Simulation summary

crystal; symmetry; system; functional; remark; result
amorphous In2O3; -; "O atom (bonded to 4 In; 2.89 Å from the defect) at an O vacancy holding one H (charge +1; as H on metal; the missing O was bonded to 3 In; nearest metals In at 1.6 Å, In at 2.2 Å, In at 2.4 Å, In at 3.1 Å and In at 3.8 Å)"; r2SCAN; "such values missed their lab check; a learned potential made the glass; includes a lasting rearrangement of the glass"; "quadrupole coupling C_Q of ¹⁷O -1.97 MHz; field-gradient asymmetry η 0.20"
C6H6 overlayer on Ti5Si3(0001) with both Si and Ti exposed; -; slab cell with a surface area of 1.44 nm²; optB88-vdW//rev-vdW-DF2; "not checked against measurements; the program warned about an electronic state"; "mean adsorption energy per adsorbate (negative if bound) (0.7 per nm²) -1.81 eV; mean adsorption energy per adsorbate (negative if bound) (1.4 per nm²) -1.80 eV; mean adsorption energy per adsorbate (negative if bound) (2.1 per nm²) -1.72 eV"
rutile TiO2 with 2 Ti replaced by Y and 1 oxygen vacancy in a supercell of 8 formula units; -; most stable of the arrangements considered, (110) epilayer, +2% equibiaxial strain, symmetry Imm2; PBEsol; "not checked against measurements; for one orientation of the dopants"; "lowest zone-center optical phonon (23-atom cell, no LO-TO splitting) 63 cm-1; highest zone-center optical phonon (23-atom cell, no LO-TO splitting) 793 cm-1"
β-Si3N4(0001) with 6.0 NH2 and 6.0 NH per nm²; -; "N atom (in C4H12HfN2; bonded to 2 C and Hf; one of 2 alike) of the adsorbed product of the step N-H* + N-Hf(NMe2)3* → (N)2Hf(NMe2)2* + HNMe2 (earlier: Hf(NMe2)4 binds at N-H and loses NMe2 as HNMe2), coverage 0.67 per nm²"; HSE06 ΔSCF on r2SCAN+rVV10 geometries; "its lab check passed, but had no case like this; the product may have lower forms"; "core-level N 1s binding energy (from the vacuum level of the adsorbate-free surface, calibrated to one measured line) 401.65 eV; core-level N 1s binding-energy shift (relative to the substrate's own line) 1.21 eV"
Cu bulk crystal; Fm-3m; etch reaction Cu(s) + 2 CH3COOH(g) → Cu(CH3COO)2(g) + H2(g); r2SCAN+rVV10; -; overall reaction energy per atom removed 1.53 eV
w-ZnO:Mg with Mg at 50% of cation sites, located in every other (0001) cation plane; -; unstrained single-domain Zn24Mg24O48 supercell; PBEsol; not checked against measurements; "piezoelectric constant e33 1.51 C/m²; piezoelectric constant e31 -0.60 C/m²; piezoelectric constant e15 -0.45 C/m²; piezoelectric constant e31,f of a clamped film -1.48 C/m²"
amorphous In-Ga-Zn oxide (In:Ga:Zn = 1:1:2); -; "O atom (bonded to 1 In, 1 Ga and 2 Zn; 3.45 Å from the defect) at interstitial H (charge -1; as a hydroxyl; nearest metals Zn at 2.4 Å, Zn at 2.5 Å, In at 2.7 Å, Zn at 2.8 Å and Zn at 3.3 Å)"; LAK on r2SCAN geometries; "such values missed their lab check; a learned potential made the glass; metals trap two of the electrons, and in HSE06 such forms are almost never as stable as charge +1; includes a lasting rearrangement of the glass"; quadrupole coupling C_Q of ¹⁷O 2.68 MHz
elementary step RhCl3* + H* → RhCl2* + HCl* on Rh(111); -; -; harmonic transition-state theory on RPBE//rev-vdW-DF2; only an estimate, as no saddle converged; "log10 of the forward rate constant in s⁻¹ (200 °C, per site at unit coverages) 3.2; log10 of the forward rate constant in s⁻¹ (300 °C, per site at unit coverages) 5.1; log10 of the forward rate constant in s⁻¹ (400 °C, per site at unit coverages) 6.5; log10 of the backward rate constant in s⁻¹ (300 °C, per site at unit coverages) 12.9"
the first transition state in the aqueous cleavage of the Si-O bond of Si(OH)F2-OSiH3 (a cluster model of SiO2) by water (helped by HF); -; "3 further explicit waters, etchant at 1 mol/L, associative path; at this point: Si-O forms"; B3LYP-D4/C-PCM; -; "Si-O distance (bond to the leaving group) 1.617 Å; magnitude of the imaginary frequency 148 cm-1; Si-O distance (forming bond) 2.294 Å; angle between the forming bond and the bond to the leaving group 83 degrees"
O interstitial in amorphous In-Ga-Zn-O (In:Ga:Zn = 2:1:2); -; incorporated as peroxide when the defect charge is 0, one O forming bonds of 1.94 and 1.95 Å to Zn, the other of 1.90 Å to Ga and 2.10 Å to Zn; DD-PBE0; "a learned potential made the glass; not checked against measurements, and a related check on crystals missed; one site in one model"; "transition level below conduction band (0/-2) 1.02 eV; transition level above valence band (0/-2) 2.08 eV"
monoclinic HfO2; P21/c; S on O's site next to interstitial N, charge -3, on the O site with 3 Hf at 2.04 to 2.14 Å, atom: S with 3 Hf at 2.32 to 2.51 Å and 6 O at 2.66 to 2.95 Å, part of the defect; HSE06 ΔSCF on r2SCAN geometries; such values missed their lab check, which had only other elements; core-level S 2p binding-energy shift (relative to S on O's site at charge 0) -0.74 eV
single gas-phase pair of neutral Rh and Pb atoms; -; lowest electronic state found, classical scattering, repulsive part of the potential, vs. center-of-mass energy; scalar-relativistic Hartree-Fock; not checked against measurements; "momentum-transfer cross section (at 100 eV) 5.82 Å²; momentum-transfer cross section (at 300 eV) 3.76 Å²; momentum-transfer cross section (at 1000 eV) 2.15 Å²; momentum-transfer cross section (at 3000 eV) 1.21 Å²"
beta-Ga2O3; C2/m; vacancy of Ga next to a vacancy of O, in its lowest form at each charge; DD-r2SCAN; not checked against measurements; relaxation volume (charge 0) -3.8 Å³
clean Mo(110); -; "N atom (in C6H18N3Ti; bonded to 2 C and Ti) of the adsorbed product of the step Ti(NMe2)4 → Ti(NMe2)3* + NMe2*, coverage 0.89 × 10¹⁴ cm⁻²"; r2SCAN on r2SCAN+rVV10 geometries; "the product may have lower forms; the hole is probably overscreened in this small cell"; "Bader charge of N (with the core hole, counting its charge) -1.18 e; adsorbate's gain of Bader electrons with the core hole (which overstates the charge transfer) 0.75"
an extra Ir atom in amorphous HfO2; -; charge 0, mean over cells; r2SCAN; a learned potential made the glass; "Bader charge of Ir (at the transition state of migration) 0.08 e; net spin moment (at the transition state of migration) 1 μB; distance from Ir to its nearest atom (at the transition state of migration) 2.00 Å; strain energy of the glass (at the transition state of migration) 2.66 eV"
SiH2(OH)-Si(SiH3)3 + CH3CO3H reaction (aqueous Si-Si oxidation, cluster model of Si); -; with 3 extra water molecules treated explicitly, 1 mol L⁻¹ etchant, oxidation via a multistep mechanism; PBE0-D3(BJ)/SMD//B3LYP-D4; "this method missed its lab check; the change with temperature is unreliable"; log10 of the Eyring rate per bond in s⁻¹ (80 °C, 1 mol/L of etchant) 1.1